DFT results

1. MgCd₃S₄ (space group P4̄3m), selenium substitutional on sulfur (Se_S), sublattice concentration 1/16: PBE+D4 theoretical width of the largest electronic gap close to EF 1.446 eV, theoretical energy gap between occupied and unoccupied states 1.446 eV
2. V4Co4SnSi3 (space group P-43m): DFT (PBE) bulk modulus K 179 GPa